Calculated properties

Al(EtCp)Cl adsorbed on Al/Co-terminated CoAl(110)
functional: rev-vdW-DF2
Al-Cl bond length within the adsorbate: 2.15 Å

Al(MeCp)Cl adsorbed on Al/Sc-terminated Al3Sc(111)
functional: rev-vdW-DF2
Al-Cl bond length within the adsorbate: 2.27 Å

Al[CH3CH(CH2)CH3]2Cl adsorbate on the Al-terminated Al3Ti(110) slab
functional: rev-vdW-DF2
remark: some starts fell apart, so it may be short-lived
Al-Cl bond length within the adsorbate: 2.44 Å